First-principles data

FeCo5Ga2 (I4/mmm), Ge(Ga) defect, substituted fraction x = 1/8; DFT-PBEsol; substitution energy: 0.24 eV
Mg2PtGaO6 (R3), Si(Ga) defect, substituted fraction x = 1/4; DFT-PBEsol; substitution energy: -3.00 eV
La3YBi4 (Cmmm); DFT-HSE06; density of states within about 0.4 eV of the Fermi level: 0.097 states/eV per atom
In5Al2As7 (I-4m2), As(In)[0] defect (site 1 of 3), supercell size: 28 atoms; DFT-r2SCAN; mean outward shift of the defect site's first shell of neighbours: -0.012 Å; largest shift of a host atom: 0.014 Å
AuCu2GeTe4 (I-42m), neutral Ge interstitial, 32-atom cell, from the pure elements; DFT-PBEsol; formation energy: 0.48 eV
Ta3TiSi4 (Cmc2_1); DFT-PBEsol; density of states within about 0.4 eV of the Fermi level: 0.520 states/eV per atom; energy of mixing from TiSi and TaSi in the Pnma structure: -15.46 meV/atom
Rb2SnZn2Te4 (C2/m); DFT-HSE06; calculated smallest direct gap: 1.421 eV
Mg2Rh5CoB2 (P4/mbm), Vac(Mg)[0] defect, 40-atom supercell, referenced to the pure elements; DFT-HSE06 (remark: doubtful: it includes the strain energy of another functional's geometry); formation energy: 3.40 eV
PtZn3 (Pmmn); DFT-r2SCAN; lattice constant a: 4.373 Å; lattice constant b: 5.334 Å; lattice constant c: 4.811 Å; density: 11.58 g/cm³; mean distance to the nearest neighbour: 2.634 Å; shortest distance between two atoms: 2.608 Å
manganese aluminum(101) slab (I4_1/amd), thickness t = 9.9 Å; DFT-r2SCAN (remark: doubtful: it includes the strain energy of another functional's geometry); surface energy: 2.17 J/m²
tetragonal PTO (P4mm), Re(Pb) defect, substituted fraction x = 1/8; HISS; calculated gap between filled and empty levels: 1.446 eV; net spin moment of the cell: 3 μB; largest spin moment on one atom: 1.664 μB
AgIn5Sb (I4mm), (100) surface, 4.9 Å film; DFT-PBEsol (remark: doubtful); density of states within about 0.2 eV of the Fermi level: 0.364 states/eV per atom
SrPd2Al (R-3m), (10-10) surface, 10.0 Å film; optB88-vdW (remark: doubtful: it includes the strain energy of another functional's geometry); surface energy: 1.22 J/m²
Sn5Ge8C (Cm), Si(Sn) defect (site 5 of 5), substituted fraction x = 1/15; DFT-PBEsol; substitution energy: -0.19 eV
Zn2Cr3O8 (C2/m), (100) surface, 14.2 Å film; DFT-PBEsol; density of states within about 0.2 eV of the Fermi level: 0.479 states/eV per atom; spin polarisation near the Fermi level: 100 %; largest spin moment on one atom: 1.871 μB
Ta2WMoS8 (P-6m2), Sb substituting for W, 1 in 4; r2SCAN+D3(BJ) (remark: doubtful: the cells may differ in a second way, such as a distortion that only some of them made, so their differences needn't come from the stated change); density of states within about 0.4 eV of the Fermi level: 0.367 states/eV per atom
In7GaP2As6 (Pmm2), Ga(As)[0] defect (site 2 of 4), 32-atom supercell, referenced to the pure elements; DFT-r2SCAN (remark: doubtful); formation energy: 2.11 eV
Be2Hf(11-20) slab (P6/mmm), thickness t = 7.5 Å; DFT-HSE06; calculated band gap: 0.00 eV
chalcopyrite ZnSiAs2 (I-42d), Fe substituting for Si, 1 in 8; DFT-PBEsol (remark: doubtful: the moment doesn't fit the electron count, so bands are partly filled on this k-mesh); net spin moment of the cell: 3.429 μB; largest spin moment on one atom: 2.685 μB
InGa2AlP4 (Pmm2); DFT-r2SCAN; calculated widest gap near the Fermi level: 1.830 eV; calculated gap between filled and empty levels: 1.830 eV
Tl5F3Br2 (C2/m); DFT-HSE06; electron effective mass: 0.48 electron masses
silicon (Ia-3), Cd(Si) defect, substituted fraction x = 1/64; vdW-DF3-opt2; calculated gap between filled and empty levels: 0.000 eV
yttrium tetraboride (P4/mbm); r2SCAN+SOC; density of states within about 0.4 eV of the Fermi level: 0.111 states/eV per atom
USeO5 (P2_1/m); HISS (remark: doubtful); electron effective mass: 4.99 electron masses
La2OSe2(100) slab (Cmc2_1), thickness t = 8.3 Å; HISS+SOC (remark: doubtful: it includes the strain energy of another functional's geometry); surface energy: 0.85 J/m²
SrNi2Al9 (P6/mmm), Vac(Ni)[0] defect, 24-atom supercell, referenced to the pure elements; rSCAN (remark: doubtful: it includes the strain energy of another functional's geometry); formation energy: 2.08 eV
BiInSb2Se6 (Cm), isolated sheet, 2 monolayers; SCAN+rVV10 (remark: doubtful); ionization energy: 5.44 eV
trinickel silicide(100) slab (I4/mmm), thickness t = 8.7 Å; DFT-r2SCAN; mean distance to the nearest neighbour: 2.376 Å; distance between the film's outermost nuclei: 7.082 Å; shortest distance between two atoms: 2.336 Å
Mg8Ag2In (Imm2), Sn(In) defect, substituted fraction x = 1/4; HSE12s; density of states within about 0.4 eV of the Fermi level: 0.291 states/eV per atom
MgTaRh2(110) slab (P4/mmm), thickness t = 6.4 Å; DFT-r2SCAN; calculated band gap: 0.00 eV
InGa4Bi (P6/mmm), (11-20) surface, 4.7 Å film; DFT-r2SCAN (remark: doubtful: it includes the strain energy of another functional's geometry); surface energy: 0.37 J/m²
Y3AuAl3Ge2 (P31m); optB88-vdW; density of states within about 0.4 eV of the Fermi level: 0.448 states/eV per atom